| crystal | symmetry | functional | result |
|---|---|---|---|
| Rb₂La₂US₆ | C2/m | r²SCAN+rVV10 | average volume of rubidium atoms by Bader partitioning 29.3 Å3; average volume of lanthanum atoms by Bader partitioning 21.6 Å3; average volume of uranium atoms by Bader partitioning 19.9 Å3; average volume of sulfur atoms by Bader partitioning 35.4 Å3 |
| TiBrCl<sub>2</sub> | No. 38 | r²SCAN+U+rVV10 | average volume of titanium atoms by Bader partitioning 9.4 Å3; average volume of bromine atoms by Bader partitioning 34.5 Å3; average volume of chlorine atoms by Bader partitioning 30.3 Å3 |